First-principles data

compound; system; theory; remark; vibrational frequency in the harmonic approximation [cm⁻¹]
OH-terminated α-cristobalite SiO₂(101) with 4.9 single Si-OH groups per nm²; band of the bend of OH bonded to Ga and Si (one mode per cell) at the reacting site after the step O-SiMe3* + GaMe3 → O-GaMe2* + SiMe4 (earlier: SiMe3(NMe2) binds at O-H and loses NMe2 as HNMe2), simulation cell of 1.6 nm²; DFT (PBEsol); "such values missed their lab check in r2SCAN+rVV10; the product may have lower forms"; 1072